First-principles data

At the GGA-PBEsol level, cubic Ti3Rh (Pm-3n, #223) shows an average DOS within approximately ±0.2 eV of the Fermi level of 1.468 states/eV per atom. At the optB88-vdW level, hexagonal SrAuAs (P63/mmc, #194) shows a ΔEf of -0.97 eV/atom. According to HSE, tetragonal Sc2AgSi2 (P4/mbm, #127) has a calculated bandgap energy of 0.00 eV. At the r²SCAN level, rhombohedral Ga7P3As3Sb (R3m, #160) (-1.2% uniaxial strain parallel to [0001]) shows a total energy per atom referenced to zero strain of 1.519 meV per atom and a σ (uniaxial, tension positive) of -1.801 GPa. At the HSE level, monoclinic InBiS2 (P2/c, #13) shows a calculated bandgap energy of 0.00 eV. At the GGA-PBEsol level, rhombohedral Au2AgSi (R-3m, #166) shows a Debye temperature from elastic constants of 173.3 K. According to rev-vdW-DF2, tetragonal SrRu2SiP (I4mm, #107) has a volume per atom of 17.9 Å3/atom. According to WC, orthorhombic Ba2PdO4 (Cmmm, #65) has a ΔEf of -1.80 eV/atom. At the r²SCAN level, trigonal GeSiC (P3m1, #156) (at 6 GPa) shows a unit-cell parameter a of 3.294 Å, a unit cell dimension c of 8.587 Å, a mass density of 4.640 g/cm3, an avg. NN distance rNN of 1.943 Å, a shortest Ge–neighbor distance in the first coordination shell of 1.954 Å and a first-shell Ge bond distance (max.) of 2.011 Å. According to r²SCAN, Sr2Ni2Ru2Si3Ge (C2) (-0.75% biaxial strain in the (001) plane) (remark: without LO-TO splitting) has a highest Γ-point phonon frequency of 419 1/cm. According to DFT-LDA, V2S3 (R-3c) (at 4 GPa) has an average DOS within approximately ±0.2 eV of the Fermi level of 0.398 states/eV per atom. At the HSE06+D3(BJ) level, monoclinic SbAsP2 (Cm, #8) (remark: doubtful: it relaxed to a cell whose proportions differ from the given one's by over 8%) shows a volume per atom of 22.3 Å3/atom.